DFT results

1. orthorhombic calcium chloride [Pnnm, #58], +1.2% biaxial strain parallel to (010): GGA-PBE (remark: doubtful: the cell may not be fully relaxed; without LO-TO splitting) highest phonon wavenumber at q = 0 (without LO–TO splitting) 238 1/cm